Formula	Space group	Case	Theory	Computed minimum direct band gap [eV]	experiment
rhombohedral CaAl2B2O7	R32, #155	at p = 2 GPa	HISS	7.559	-
Rh2O3(II)-type Ga2O3	-	-	DFT-HSE06	4.493	Ga2O3 (β, C2/m): smallest direct gap 4.9 eV (ARPES)